Calculated properties

germanium (Ge) in Fd-3m, uniaxial tension along [100] superimposed on a constant hydrostatic pressure of 8 GPa, other stress components relaxed, stress and strain relative to the hydrostatic state
functional: RPBE
true tensile stress (at 15% tensile strain): 14.1 GPa
true tensile stress (at 17.5% tensile strain): 15.5 GPa
true tensile stress (at 20% tensile strain): 16.7 GPa

titanium disilicide (TiSi2) in Fddd, C54-type structure, setting with b < a < c, [101] tensile loading, remaining stresses relaxed to zero
functional: r²SCAN
true tensile stress (at 1% tensile strain): 2.20 GPa
true tensile stress (at 2.5% tensile strain): 5.41 GPa
true tensile stress (at 5% tensile strain): 10.5 GPa
true tensile stress (at 7.5% tensile strain): 15.2 GPa
true tensile stress (at 10% tensile strain): 19.1 GPa
true tensile stress (at 12.5% tensile strain): 21.8 GPa

Al2O3 in R-3c, corundum-type structure, in uniaxial strain normal to (11-20), lateral lattice held
functional: r²SCAN
remark: past the first instability in r2SCAN
true tensile stress (at 15% tensile strain): 42.7 GPa
true tensile stress (at 16.5% tensile strain): 42.7 GPa
true tensile stress (at 18% tensile strain): 36.7 GPa

Si in Fd-3m, under a constant hydrostatic pressure of 8 GPa, in tension along [100], other stresses relaxed, stress and strain counted from the hydrostatic state
functional: RPBE
remark: past the first instability in r2SCAN
true tensile stress (at 22.5% tensile strain): 28.8 GPa
true tensile stress (at 23.8% tensile strain): 28.7 GPa
true tensile stress (at 25% tensile strain): 27.8 GPa

wolfram (W) in Im-3m, uniaxial deformation normal to the (100) planes, Poisson effect suppressed
functional: RPBE
true tensile stress (at 1.2% tensile strain): 5.87 GPa
true tensile stress (at 3% tensile strain): 13.7 GPa
true tensile stress (at 6% tensile strain): 24.3 GPa
true tensile stress (at 9% tensile strain): 32.5 GPa
true tensile stress (at 12% tensile strain): 38.6 GPa
true tensile stress (at 15% tensile strain): 42.5 GPa

nickel monosilicide (NiSi) in Pnma, MnP-type, b < a < c, uniaxial tension along [011], all other stress components relaxed
functional: r²SCAN
remark: the structure may change to another form before the highest stress; not well converged with the k-mesh, so an early peak may not be real
true tensile stress (at 15% tensile strain): 12.7 GPa
true tensile stress (at 17.5% tensile strain): 15.3 GPa
true tensile stress (at 18.8% tensile strain): 16.7 GPa
true tensile stress (at 19.4% tensile strain): 17.3 GPa

TiN in Fm-3m, under a constant hydrostatic pressure of 8 GPa, in tension along [111], other stresses relaxed, stress and strain counted from the hydrostatic state
functional: RPBE
true tensile stress (at 1% tensile strain): 4.26 GPa
true tensile stress (at 2.5% tensile strain): 10.5 GPa
true tensile stress (at 5% tensile strain): 20.6 GPa
true tensile stress (at 7.5% tensile strain): 30.4 GPa
true tensile stress (at 10% tensile strain): 39.8 GPa
true tensile stress (at 12.5% tensile strain): 48.8 GPa

aluminium nitride (AlN) in P63mc, ordered alloy formed by replacing 1 out of every 8 Al atoms with B, B4 parent lattice, cell formula Al7BN8, cell symmetry P3m1, total charge 0, tensile axis [0001], uniaxial stress conditions
functional: r²SCAN
remark: past the peak, where the crystal may have given way
true tensile stress (at 9.1% tensile strain): 22.4 GPa

ruthenium metal (Ru) in P63/mmc, tensile axis [2-1-10], superimposed isotropic tension held at 2 GPa, remaining stresses relaxed, with the hydrostatically expanded crystal as the stress and strain reference
functional: r²SCAN
true tensile stress (at 13.8% tensile strain): 29.7 GPa
true tensile stress (at 15% tensile strain): 28.1 GPa

tungsten silicide (WSi2) in I4/mmm, C11b, uniaxial strain ⊥ (110), transverse lattice vectors fixed
functional: r²SCAN
true tensile stress (at 1.2% tensile strain): 5.77 GPa
true tensile stress (at 3% tensile strain): 13.4 GPa
true tensile stress (at 6% tensile strain): 23.6 GPa
true tensile stress (at 9% tensile strain): 31.1 GPa

tantalum mononitride (TaN) in P-6m2, structure type WC, tensile axis ∥ [0001], other σij = 0
functional: r²SCAN
true tensile stress (at 1% tensile strain): 7.91 GPa
true tensile stress (at 2.5% tensile strain): 19.1 GPa
true tensile stress (at 5% tensile strain): 36.2 GPa
true tensile stress (at 7.5% tensile strain): 51.5 GPa
true tensile stress (at 10% tensile strain): 65.1 GPa
true tensile stress (at 12.5% tensile strain): 77.1 GPa

Al3Ru2 in I4/mmm, structure type Os2Al3, tensile axis ∥ [100], other σij = 0
functional: RPBE
true tensile stress (at 11.9% tensile strain): 18.9 GPa
true tensile stress (at 12.5% tensile strain): 18.8 GPa
true tensile stress (at 13.1% tensile strain): 18.3 GPa
true tensile stress (at 13.8% tensile strain): 17.9 GPa
true tensile stress (at 15% tensile strain): 16.7 GPa

platinum dialuminide (PtAl2) in Fm-3m, C1 (fluorite) structure, fully relaxed tensile deformation in the [110] direction
functional: r²SCAN
true tensile stress (at 15% tensile strain): 21.8 GPa
true tensile stress (at 17.5% tensile strain): 23.9 GPa

lanthanum(III) oxide (La2O3) in P-3m1, A-type structure, in tension along [10-10], other stresses relaxed
functional: RPBE
true tensile stress (at 15% tensile strain): 6.17 GPa
true tensile stress (at 17.5% tensile strain): 7.24 GPa
true tensile stress (at 20% tensile strain): 8.16 GPa
true tensile stress (at 22.5% tensile strain): 8.82 GPa
true tensile stress (at 25% tensile strain): 9.00 GPa
true tensile stress (at 27.5% tensile strain): 8.73 GPa

TiAl in P4/mmm, L10 structure, in tension along [001], other stresses relaxed
functional: r²SCAN
remark: past the first instability in r2SCAN
true tensile stress (at 20% tensile strain): 23.3 GPa
true tensile stress (at 22.5% tensile strain): 25.5 GPa
true tensile stress (at 25% tensile strain): 27.3 GPa
true tensile stress (at 27.5% tensile strain): 28.7 GPa
true tensile stress (at 30% tensile strain): 29.8 GPa
true tensile stress (at 32.5% tensile strain): 30.5 GPa

zirconium mononitride (ZrN) in Fm-3m, tensile loading in the [100] direction, uniaxial stress state
functional: PBEsol
true tensile stress (at 1% tensile strain): 5.01 GPa
true tensile stress (at 2.5% tensile strain): 11.6 GPa
true tensile stress (at 5% tensile strain): 20.5 GPa
true tensile stress (at 7.5% tensile strain): 26.8 GPa

gallium(III) nitride (GaN) in P63mc, ordered alloy formed by replacing 1 out of every 4 Ga atoms with Al, wurtzite, charge-neutral Ga3AlN4 supercell, space group P3m1, Al occupying entire (0001) planes, uniaxial tension along [0001], other stress components relaxed
functional: PBEsol
true tensile stress (at 14.3% tensile strain): 35.3 GPa
true tensile stress (at 15% tensile strain): 35.2 GPa
true tensile stress (at 16.2% tensile strain): 34.3 GPa
true tensile stress (at 17.5% tensile strain): 31.4 GPa

germanium monotelluride (GeTe) in R3m, polar rhombohedral structure, in tension along [0001], other stresses relaxed
functional: RPBE
true tensile stress (at 12.5% tensile strain): 0.63 GPa

AlAs in F-43m, in tension along [100], other stresses relaxed
functional: PBEsol
true tensile stress (at 1% tensile strain): 0.74 GPa
true tensile stress (at 2.5% tensile strain): 1.88 GPa
true tensile stress (at 5% tensile strain): 3.97 GPa
true tensile stress (at 7.5% tensile strain): 6.18 GPa
true tensile stress (at 10% tensile strain): 8.52 GPa
true tensile stress (at 12.5% tensile strain): 10.9 GPa

carbon (C) in Fd-3m, ordered alloy formed by replacing 1 out of every 16 C atoms with Sn, C15Sn (F-43m), uncharged cell, stretched in the [111] direction with all other strains free to relax
functional: PBEsol
true tensile stress (at 1% tensile strain): 5.65 GPa
true tensile stress (at 2.5% tensile strain): 12.5 GPa
true tensile stress (at 3.8% tensile strain): 16.3 GPa
true tensile stress (at 4.4% tensile strain): 17.6 GPa
true tensile stress (at 5% tensile strain): 18.3 GPa
true tensile stress (at 5.5% tensile strain): 18.5 GPa

indium(III) phosphide (InP) in F-43m, tensile axis [100], superimposed isotropic tension held at 2 GPa, remaining stresses relaxed, with the hydrostatically expanded crystal as the stress and strain reference
functional: RPBE
true tensile stress (at 15% tensile strain): 8.58 GPa
true tensile stress (at 17.5% tensile strain): 9.86 GPa
true tensile stress (at 20% tensile strain): 11.0 GPa
true tensile stress (at 22.5% tensile strain): 12.0 GPa
true tensile stress (at 25% tensile strain): 12.7 GPa
true tensile stress (at 27.5% tensile strain): 13.3 GPa

cobalt disilicide (CoSi2) in Fm-3m, C1 (fluorite) structure, fully relaxed tensile deformation in the [111] direction
functional: RPBE
true tensile stress (at 9.4% tensile strain): 9.99 GPa
true tensile stress (at 10% tensile strain): 10.3 GPa
true tensile stress (at 12.5% tensile strain): 14.3 GPa
true tensile stress (at 15% tensile strain): 18.4 GPa
true tensile stress (at 17.5% tensile strain): 21.9 GPa
true tensile stress (at 20% tensile strain): 24.8 GPa

trisilicon tetranitride (Si3N4) in P63/m, β-Si3N4-type phase, tensile loading in the [0001] direction, all other stresses zero
functional: RPBE
true tensile stress (at 1% tensile strain): 4.67 GPa
true tensile stress (at 2.5% tensile strain): 11.1 GPa
true tensile stress (at 5% tensile strain): 20.7 GPa
true tensile stress (at 7.5% tensile strain): 28.9 GPa
true tensile stress (at 10% tensile strain): 35.6 GPa
true tensile stress (at 12.5% tensile strain): 41.0 GPa

Mo in Im-3m, in uniaxial strain normal to (110), lateral lattice held
functional: RPBE
true tensile stress (at 18% tensile strain): 37.5 GPa

gallium(III) arsenide (GaAs) in F-43m, ordered alloy formed by replacing 1 out of every 8 Ga atoms with C, Ga7CAs8 (F-43m), uncharged cell, stretched in the [111] direction with all other strains free to relax
functional: PBEsol
true tensile stress (at 22.5% tensile strain): 9.84 GPa
true tensile stress (at 25% tensile strain): 8.26 GPa

Al3Sc in Pm-3m, L12 structure, in tension along [111], other stresses relaxed
functional: RPBE
true tensile stress (at 15% tensile strain): 12.9 GPa
true tensile stress (at 17.5% tensile strain): 13.3 GPa
true tensile stress (at 20% tensile strain): 13.5 GPa
true tensile stress (at 22.5% tensile strain): 13.5 GPa
true tensile stress (at 25% tensile strain): 13.6 GPa
true tensile stress (at 27.5% tensile strain): 13.6 GPa

elemental iron (Fe) in Im-3m, tensile loading in the [100] direction, uniaxial stress state
functional: r²SCAN
remark: functionals differ widely for this metal
true tensile stress (at 1% tensile strain): 1.04 GPa
true tensile stress (at 2.5% tensile strain): 2.54 GPa
true tensile stress (at 5% tensile strain): 4.44 GPa
true tensile stress (at 7.5% tensile strain): 6.12 GPa
true tensile stress (at 10% tensile strain): 7.56 GPa
true tensile stress (at 12.5% tensile strain): 8.39 GPa

WC in P-6m2, WC-type structure, in tension along [2-1-10], other stresses relaxed
functional: RPBE
true tensile stress (at 15% tensile strain): 54.0 GPa
true tensile stress (at 17.5% tensile strain): 57.8 GPa
true tensile stress (at 20% tensile strain): 60.4 GPa
true tensile stress (at 22.5% tensile strain): 62.0 GPa
true tensile stress (at 25% tensile strain): 62.1 GPa
true tensile stress (at 27.5% tensile strain): 61.8 GPa

copper (Cu) in Fm-3m, tensile axis [111], superimposed isotropic tension held at 2 GPa, remaining stresses relaxed, with the hydrostatically expanded crystal as the stress and strain reference
functional: RPBE
remark: past the first instability in r2SCAN
true tensile stress (at 27.5% tensile strain): 15.9 GPa

LN (LiNbO3) in R3c, structure type LiNbO3, tensile axis ∥ [0001], other σij = 0
functional: r²SCAN
remark: past the first instability in r2SCAN
true tensile stress (at 12.5% tensile strain): 21.4 GPa
true tensile stress (at 15% tensile strain): 23.9 GPa
true tensile stress (at 17.5% tensile strain): 25.4 GPa
true tensile stress (at 20% tensile strain): 26.0 GPa
true tensile stress (at 22.5% tensile strain): 25.8 GPa
true tensile stress (at 25% tensile strain): 25.5 GPa

CdTe in F-43m, in tension along [100], other stresses relaxed
functional: r²SCAN
true tensile stress (at 15% tensile strain): 4.88 GPa
true tensile stress (at 17.5% tensile strain): 5.88 GPa
true tensile stress (at 20% tensile strain): 6.88 GPa
true tensile stress (at 22.5% tensile strain): 7.88 GPa
true tensile stress (at 25% tensile strain): 8.86 GPa
true tensile stress (at 27.5% tensile strain): 9.80 GPa

hafnium dioxide (HfO2) in P21/c, baddeleyite-type, a < b < c setting, β = 100°, uniaxial strain ⊥ (100), no lateral cell relaxation
functional: PBEsol
remark: past the first instability in r2SCAN
true tensile stress (at 15% tensile strain): 23.7 GPa